Calculated properties

orthorhombic ordered ZnS0.75Te0.25 in Amm2 was studied in Stillinger-Weber (force field), where its lowest Γ-point phonon frequency excluding acoustic modes (imaginary reported as negative) equals 82.36 cm^-1.

V3MoSi2 in Fmm2 was studied in MACE-MPA-0 (machine-learned potential), where its lowest Γ-point phonon frequency excluding acoustic modes (imaginary reported as negative) equals 57.62 cm^-1.

Within DFT (PBEsol), orthorhombic FeIn2RuSc2 in Amm2 (uniaxial strain ε = +3.6% along [100]) is found to have a lowest Γ-point phonon frequency excluding acoustic modes (imaginary reported as negative) of 105.6 cm^-1.

Within DFT (r2SCAN), rhombohedral ordered Cd0.6Zn0.4Te in R3m (uniaxial strain ε = +3% along [11-20]) is found to have a lowest Γ-point phonon frequency excluding acoustic modes (imaginary reported as negative) of 22.22 cm^-1.